First-principles data

Q: What does HSE06 ΔSCF on r2SCAN+rVV10 geometries give for a Zr atom (bonded to 3 N and 2 C, and to 2 O of the surface) of intact adsorbed ZrCp(NMe2)3 on hydroxylated monoclinic ZrO₂ (1̄11) facet with 4.5 μ-OH groups per nm² (coverage 0.75 per nm²) (remark: its lab check passed, but had no case like this; partly dissociated, with a bond stretched by over 18%; its calibration, in a metal, may not carry over; a bond of the surface opens; less sure for a transition metal in a compound)?
A: The core-level Zr 3d5/2 binding energy (from the vacuum level of the adsorbate-free surface, calibrated to one measured line) is 185.72 eV.